Simulation summary

* pristine Al(111), surface Al atom (bonded to 6 Al, and to C of the adsorbate; 0.6 Å above the adsorbate-free surface's top heavy atom) beside the adsorbed product of the step AlMe3 → AlMe2* + Me*, adsorbate coverage of 0.91 per nm²: r2SCAN on r2SCAN+rVV10 geometries (remark: the product may have lower forms) ground-state QTAIM charge of Al 1.00 e, final-state Bader charge of Al, including the core-hole charge -0.24 e
* restructured a-SiO$_{2}$ terminated by free OH after adsorption of 0.7 HF molecules per nm², surface unit cell of 1.45 nm²: HSE06//r2SCAN+rVV10 (remark: a rebuilt layer, which a real surface needn't reach; one patch of a glass that a learned potential made) vacuum-referenced VBM of the slab's upper half -9.42 eV, lowest unoccupied state in the upper half of the slab, referenced to the vacuum level -1.87 eV
* Ti-doped GaN (P63mc, 2.78% of Ga sites substituted, 1.2×10²¹ cm⁻³), neutral dopants in periodic images, cell of undoped host at r2SCAN, C$_{s}$, no SOC: TASK on r2SCAN geometries (remark: the same calculation in HSE06 missed its lab check; another form is close in energy, and other methods may prefer it; dopant states pin the Fermi level, so the carrier count is an estimate) Drude effective mass in the c direction of the dopant-free host with the same number of electrons in rigid bands 0.227 m0, m*$_{opt}$ ⊥ c (undoped host, rigid bands, same n) 0.256 m0
* reaction Mo((CH$_{3}$)$_{3}$CN)2(N(CH$_{3}$)$_{2}$)2* → Mo((CH$_{3}$)$_{3}$CN)(N(CH$_{3}$)$_{2}$)2* + (CH$_{3}$)$_{3}$CN* on Mo(321) precovered with 5.4 CH$_{3}$ per nm², 1.67 nm² surface supercell: r2SCAN+rVV10//rev-vdW-DF2 (remark: the same calculation in rev-vdW-DF2 missed its lab check on clean surfaces' barriers; the layer rearranges into a higher form than its reference, and a lower one may exist; an adsorbed state may be short-lived; the barrier may be far too high, as the path may not begin at the reactant's lowest pose; the search may have missed a lower arrangement of the layer; no saddle was found on the path) activation energy along the proposed path, from the adsorbed reactant 0.58 eV
* Al$_{3}$Hf [No. 139], suspended (101)-oriented film, 0.45 nm in thickness,, D0₂₂ phase, N = 5 layers, Al-terminated both sides, cut at 0.90 Å above the next Al layer, 300 K, j ∥ [1$\bar{1}$$\bar{1}$]: RPBE on rescaled r2SCAN geometries (remark: not checked against measurements) ballistic conductance per unit width at E − E$_{F}$ = -0.2 eV 2.95 G₀/nm, ballistic conductance per unit width at E − E$_{F}$ = -0.1 eV 2.99 G₀/nm, ballistic conductance per unit width at E − E$_{F}$ = +0.1 eV 5.30 G₀/nm, ballistic conductance per unit width at E − E$_{F}$ = +0.2 eV 5.69 G₀/nm
* Al$_{3}$Sc [No. 221], L1_2 phase, under uniaxial tensile stress along [221]: r2SCAN true stress at 1% tensile strain 1.91 GPa, true stress at 2.5% tensile strain 4.46 GPa, true stress at 5% tensile strain 7.83 GPa, true stress at 7.5% tensile strain 10.1 GPa, true stress at 10% tensile strain 10.9 GPa, true stress at 12.5% tensile strain 11.6 GPa
* zinc-blende GaSb [F-43m], Pt on Ga's site, with the pure elements as reservoirs: HSE06 (remark: an unsure finite-size correction; a hybrid suits this metal reservoir poorly; not checked against measurements) formation energy with the Fermi level at midgap 0.93 eV, favored charge state for the Fermi level at the gap center -1 e, formation energy at the VBM for charge state 0 1.04 eV, formation energy at the VBM for charge state -1 1.37 eV, formation energy at the VBM for charge state -2 2.09 eV
* ordered Ga$_{0.75}$Al$_{0.25}$P [No. 215], calcium substitutional on aluminum, alloy with an ordered atomic arrangement: DD-RSH-CAM (remark: a further charge may be stable; this method missed its lab check) upper limit of the stable charge-state range 0.00 e, minimum stable charge state -1 e
* reaction Co(Me-amd)2* → Co(Me-amd)* + Me-amd* on Si-terminated CoSi2(111) precovered with 8.1 H per nm², 1.49 nm² cell, Me-amd: N,N'-dimethylacetamidinate: RPBE//rev-vdW-DF2 (remark: the layer has a lower arrangement that the search missed; the saddle has no imaginary mode on a rigid slab) transition-state energy referenced to the vapour-phase reactant -1.21 eV
* clean AlN(10$\bar{1}$0) surface, N atom (in C6H18N3Ti; bonded to 2 C and Ti, and to Al of the surface; one of 2 alike) of the adsorbed product of the step Ti(NMe2)4 → Ti(NMe2)3* + NMe2*, adsorbate coverage of 1.08 per nm²: HSE06 ΔSCF on r2SCAN+rVV10 geometries (remark: its lab check passed, but had no case like this; the product may have lower forms) N 1s binding energy (referenced to the vacuum level of the adsorbate-free surface, calibrated to one measured line) 403.53 eV, N 1s chemical shift referenced to the substrate's own N 1s line 2.41 eV
* short-circuited Ru(0001)/Pca2_1-HfO$_{2}$(111)/Ru(0001) heterostructure, 6 cation planes thick, hcp Ru strained to fit the film, abrupt single-domain model, polarization counted from cubic fluorite, with 1/2 O removed and 1/2 F added for each outermost cation at its top interface, polarized away from the top interface: LDA on r2SCAN+rVV10 geometries (remark: not checked against measurements) internal electric field along the film normal (positive along the polarization) 3.0 MV/cm
* thermal ALD of NiSi on Ni/Si-terminated NiSi(010) (axes b < a < c) from Ni(Me-amd)2, then Si2Cl6, then H2, doses: 10 Pa for 2 s then 100 Pa for 10 s then 100 Pa for 10 s, with 5 s purges, Me-amd: N,N'-dimethylacetamidinate: a mean-field microkinetic model on r2SCAN+rVV10//rev-vdW-DF2 (worse than guessing on published processes) (remark: this model missed its lab check; growth from the precursor alone may be false; the precursor already loosens a ligand as it lands; the model has no sink for the precursor's carbon, so any that stays limits growth; saturation is unsure, as dense layers rebuild the surface; unlimited, CVD-like growth from an endless supply of gas, off the film's composition, with solid C favoured) net growth per cycle (GPC) of Ni at 200 °C 0.20 atoms/nm², net growth per cycle (GPC) of Si at 200 °C 0.00 atoms/nm², net growth per cycle (GPC) of Ni at 300 °C 32 atoms/nm², net growth per cycle (GPC) of Si at 300 °C 0.00 atoms/nm², net growth per cycle (GPC) of Ni at 400 °C 1000 atoms/nm², net growth per cycle (GPC) of Si at 400 °C 0.13 atoms/nm²
* amorphous In-Ga-Zn oxide (In:Ga:Zn = 4:1:1), O atom (bonded to 1 In, 1 Ga and 2 Zn; 3.13 Å from the defect) at an O vacancy (charge 0; the missing O was bonded to 2 In, 1 Ga and 1 Zn; nearest metals Zn at 1.7 Å, Ga at 2.0 Å, In at 2.4 Å, In at 2.6 Å and Ga at 3.2 Å): r2SCAN (remark: not checked against measurements; a learned potential made the glass; with the core hole its sign may differ) initial-state ΔBE(O 1s) vs. the O mean in the defect-free film -0.16 eV, change in the atom's initial-state O 1s binding energy on introducing the defect -0.30 eV
* CaF$_{2}$ [No. 225], hydrogen in an interstitial position paired with a fluorine self-interstitial, charge 0, C3v symmetry, local vibrational mode: the highest of 4, mainly a stretch of F-H: r2SCAN mode kinetic energy fraction on the defect H 0.94, mode kinetic energy fraction on the defect F 0.06, displacement angle θ relative to ⟨111⟩ (defect H) 1 °
* reaction Pt(acac)2(g) + 6 N2H4(g) → Pt(s) + 6 HCN(g) + 4 CO(g) + 7 H2(g) + 6 NH3(g), acac: acetylacetonate: ωB97M-V with measured sublimation enthalpies (remark: this method missed its lab check) reaction enthalpy at 298 K 2.00 eV
* amorphous InZnO_x (In/Zn = 1/2), Zn atom (bonded to 3 O; to 4 O without the defect; 2.07 Å from the defect) at an O vacancy (charge +2; the missing O was bonded to 3 Zn; nearest metals Zn at 2.1 Å, Zn at 2.2 Å, Zn at 2.8 Å, Zn at 2.8 Å and Zn at 3.2 Å): r2SCAN (remark: such values missed their lab check; a learned potential made the glass) ⁶⁷Zn quadrupole coupling constant (C_Q) 52.3 MHz, asymmetry parameter η of the electric field gradient tensor 0.24
* a shorted capacitor of polar (Pca21) Hf0.5Zr0.5O2 (001) between Ti-ended TiN(111) electrodes, 8 cation planes thick, ordered alloy, rock-salt TiN strained to fit the film, abrupt single-domain model, polarization counted from cubic fluorite, with Sc in place of all the outermost cations and 1/2 O removed for each outermost cation at its top interface, at the top electrode: TASK on r2SCAN+rVV10 geometries (remark: the same calculation in r2SCAN+rVV10 missed its lab check; electrons in the film probably pin an interface's barrier; includes any change in the interface's bonding) change in electron Schottky barrier height on polarization reversal (P away from minus toward the electrode) 1.76 eV
* amorphous InZnO_x (In/Zn = 1/3), O atom (bonded to 1 In and 3 Zn; 2.77 Å from the defect) at an O vacancy holding two H (charge +2; as one H on metal and a hydroxyl; the missing O was bonded to 4 Zn; nearest metals Zn at 1.9 Å, Zn at 1.9 Å, Zn at 2.1 Å, Zn at 3.2 Å and Zn at 3.4 Å): LAK on r2SCAN geometries (remark: such values missed their lab check; a learned potential made the glass) ¹⁷O C_Q -1.99 MHz
* fluorinated monoclinic HfO2(001), with 7.6 bridging F per nm², surface O atom (bonded to 2 Hf, and to Si of the adsorbate; 0.1 Å below the adsorbate-free surface's top heavy atom) beside reacted Si(OEt)4 (split into C6H15O3Si (on Hf and O) and C2H5O (on Hf)), coverage 0.95 per nm²: PBEsol ΔSCF on r2SCAN+rVV10 geometries (remark: its lab check passed, but had no case like this; one of several forms of this termination; the surface is metastable, as it has a lower form; other products may be lower) O 1s binding energy (referenced to the vacuum level of the adsorbate-free surface, calibrated to one measured line) 537.48 eV, O 1s chemical shift referenced to the substrate's own O 1s line 0.96 eV
* C [No. 227], substitutional Si on the C site at the Lomer dislocation core, Burgers vector 1/2⟨110⟩, line along ⟨110⟩, glide plane (001), core structure: 5/7 ring, one defect per 10.1 Å of line: dielectric-dependent r2SCAN hybrid on r2SCAN geometries (remark: the same calculation in r2SCAN missed its lab check in Si; the crystal between the cell's cores is strongly sheared) E$_{b}$ to the dislocation (q = 0, E$_{b}$ > 0 attractive) 4.54 eV
* amorphous In-Zn oxide (In:Zn = 2:1), O atom (bonded to 3 In; 3.02 Å from the defect) at interstitial H (charge -1; as a hydroxyl; nearest metals In at 2.4 Å, In at 2.7 Å, In at 2.7 Å, In at 3.3 Å and In at 3.4 Å): r2SCAN (remark: not checked against measurements; a learned potential made the glass; it may ionize in a larger cell; metals trap two of the electrons, and in HSE06 such forms are almost never as stable as charge +1; without the cell's charged background, about 0.2 eV higher per unit of positive charge; with the core hole its sign may differ) initial-state ΔBE(O 1s) vs. the O mean in the defect-free film 0.18 eV, change in the atom's initial-state O 1s binding energy on introducing the defect 0.07 eV
* Si-doped AlN (P63mc, 2.78% of Al sites substituted, 1.3×10²¹ cm⁻³), neutral dopants in periodic images, cell of undoped host at r2SCAN, C$_{s}$, no SOC: TASK on r2SCAN geometries (remark: not checked against measurements; another form is close in energy, and other methods may prefer it) doping-induced shift of the lowest majority-spin CBM sublevel -1.348 eV, percentage spectral weight in the lowest-lying majority-spin level of the split conduction band bottom 14 %, doping-induced conduction band edge shift ΔE$_{c}$ for the second split level from the bottom (majority spin) 0.011 eV, majority-spin spectral weight of the second-lowest level of the split bottom of the conduction band 81 %
* amorphous InZnO_x (In/Zn = 5/1), O atom (bonded to 4 In; 2.78 Å from the defect) at an O vacancy holding one H (charge +1; as H on metal; the missing O was bonded to 4 In; nearest metals In at 2.0 Å, In at 2.4 Å, In at 2.5 Å, In at 2.7 Å and Zn at 3.1 Å): HSE06 on r2SCAN geometries (remark: such values missed their lab check; a learned potential made the glass) ¹⁷O C_Q 2.61 MHz
* unpassivated (110) face of rutile-structured GeO$_{2}$, ordered monolayer of the amine C10H6F17N (R-NH2 → RNH2*, R = 1H,1H,2H,2H-perfluorodecyl), surface density 2.8 molecules per nm², 1 in each cell: rev-vdW-DF2 (remark: not checked against measurements; sensitive to the slab's thickness) per-molecule reaction energy ΔE$_{r}$ (from the uncoated surface and gaseous reactant, ΔE$_{r}$ < 0 favorable) -2.47 eV, area-normalized reaction energy with respect to the uncoated substrate and the vapor (negative values favorable) -6.9 eV/nm²